Simulation summary

Q: What does r²SCAN+rVV10 on rescaled rev-vdW-DF2 geometries give for substitutional Sn at the Mo site 5.0 Å below the Si-terminated (112) surface of tetragonal MoSi2 (remark: the same calculation in rev-vdW-DF2 missed its lab check on pure metals)?
A: The substitutional energy of Sn at the Mo site (reference states: crystalline α-Sn and Mo) is 5.43 eV.

Task: estimate the r²SCAN+rVV10 on rescaled rev-vdW-DF2 geometries result for B in place of one Ni atom 3.3 Å below the Ni/Si-terminated NiSi(010) surface (axes b < a < c) (remark: the same calculation in rev-vdW-DF2 missed its lab check on pure metals; metastable, as the impurity lies lower away from the site).
Answer: reaction energy for substituting B for Ni, consuming BH3(g) and releasing 3/2 H2(g) and ferromagnetic Ni(s) 1.89 eV and ΔE_seg (this site minus the equivalent site at 5.0 Å depth) -0.10 eV